Formula	Symmetry	System	Method	HSE06 exfoliation energy without dispersion correction [meV/Å^2]
3R-NbS₂	R3m, rhombohedral	scheme: MBD-FI, parts: layers	the tool for HSE06 with many-body dispersion	-4.1
MnCl2	P-3m1	scheme: MBD-FI, parts: layers	HSE06 without dispersion (on r2SCAN+rVV10's structures)	-2.7
PdSnTe3	R-3m	scheme: MBD-FI, parts: layers	HSE06 without dispersion (on r2SCAN+rVV10's structures)	8.6
In10Ga4Se21	P31c	scheme: MBD-FI, parts: layers	HSE06 without dispersion (on r2SCAN+rVV10's structures)	1.2
H2 O8 Sb2 Sn1	C2/m, monoclinic	scheme: MBD-FI, parts: layers	HSE06 without dispersion (on r2SCAN+rVV10's structures)	32.1
Al2 Cu1 H1 O4	P2₁/m, monoclinic	scheme: MBD-FI, parts: layers	HSE06 without dispersion (on r2SCAN+D4's structures)	77.0
H2 Li1 O4 V1	P1, triclinic	scheme: MBD-FI, parts: layers	HSE06 without dispersion (on r2SCAN+rVV10's structures)	23.0
BiS2	C2/m	scheme: MBD-FI, parts: layers	HSE06 without dispersion (on r2SCAN+rVV10's structures)	5.5